Within r²SCAN on HSE06 geometries, S on the O site neighboring Cu on the Zn site in zincite (zinc monoxide) (charge +2, spin 1/2, about C1 symmetry, nucleus: Cu with 2 O at 1.82 Å, 1 S at 2.18 Å and 2 Zn at 2.59 to 2.72 Å, part of the defect and with the most spin) (remark: transition-metal guests' couplings missed their lab check; the orbital term is left out, and may be large) is found to have a dipolar ⁶³Cu hyperfine coupling A_dip (A∥ = A_iso + 2A_dip) of -166 MHz.
Within HSE06 hybrid DFT, a Cu interstitial neighboring N on the O site in monoclinic hafnium(IV) oxide (space group No. 14) (charge +1, spin 1/2, on the O site with 3 Hf at a mean 2.08 Å, about C1 symmetry, nucleus: Cu with 1 N at 1.90 Å, 3 O at 1.94 to 1.95 Å and 2 Hf at 2.52 to 2.54 Å, part of the defect and with the most spin) (remark: transition-metal guests' couplings missed their lab check; the orbital term is left out, and may be large) is found to have a dipolar ⁶³Cu hyperfine coupling A_dip (A∥ = A_iso + 2A_dip) of -233 MHz.